Simulation summary

Task: estimate the r2SCAN meta-GGA result for magnesium diffusion along the coincidence-site-lattice interface between copper (111) and nitrogen-terminated TiN(111) (4:3 heterointerface supercell, azimuthal angle 30°, misfit strain of -2.4% and -2.4% accommodated in TiN) (remark: this method missed its lab check; an idealized interface).
Answer: migration barrier of the pair of substitutional Mg and a vacancy on Cu sites (along [-101]) 0.78 eV and migration barrier of the pair of substitutional Mg and a vacancy on Cu sites (along [1-21]) 0.78 eV